First-principles data

Task: estimate the MACE-MPA-0 (machine-learned potential) result for trigonal AuInO2 in P3m1, no. 156.
Answer: elastic stiffness constant C11 99.64 GPa, elastic stiffness constant C12 95.83 GPa, elastic stiffness constant C13 27.58 GPa, elastic stiffness constant C33 38.94 GPa and elastic stiffness constant C44 -1.02 GPa

Q: What does SevenNet-0 (machine-learned potential) give for rhombohedral LiBiO2 in R-3m, no. 166?
A: The elastic stiffness constant C11 is 105.2 GPa, the elastic stiffness constant C12 is 53.70 GPa, the elastic stiffness constant C13 is 26.08 GPa, the elastic stiffness constant C33 is 93.79 GPa and the elastic stiffness constant C44 is 15.05 GPa.

Q: What does DFT-PBEsol give for trigonal LaAgOSe in P3m1, no. 156?
A: The elastic stiffness constant C11 is 111.8 GPa, the elastic stiffness constant C12 is 89.36 GPa, the elastic stiffness constant C13 is 32.68 GPa, the elastic stiffness constant C33 is 150.3 GPa and the elastic stiffness constant C44 is -3.25 GPa.

Q: What does rigid-ion Morse (force field) give for SrAl2TiO6 in P4/mmm?
A: The elastic stiffness constant C11 is 207.1 GPa, the elastic stiffness constant C12 is 224.1 GPa, the elastic stiffness constant C13 is 131.5 GPa, the elastic stiffness constant C33 is 314.6 GPa and the elastic stiffness constant C44 is 36.40 GPa.